DFT-HSE06 predicts that D03-ordered triiron aluminide has a density of states N(E) averaged over approximately E_F ± 0.4 eV of 0.499 states/eV per atom, a DOS spin polarization near E_F of -54.30 % and a highest spin magnetic moment among all atomic sites of 3.101 μB. Experiment gives it an ordered moment of 2.14 μB (for Fe, Fe I site).
TM predicts that alpha′-Ag3In (Pm-3m) has a density of states N(E) averaged over approximately E_F ± 0.4 eV of 0.321 states/eV per atom.